We ran r²SCAN on BiIn2TeO8 (Cmmm) and found that its distance between the nearest tellurium and oxygen atoms is 1.94 Å, its distance between the nearest bismuth and oxygen atoms is 2.13 Å and its distance between the nearest indium and oxygen atoms is 2.14 Å.
We ran r2SCAN+U+rVV10 on silver nickel bromide (Ag₅NiBr₈) (Immm) and found that its distance between the nearest nickel and bromine atoms is 2.59 Å and its distance between the nearest silver and bromine atoms is 2.72 Å.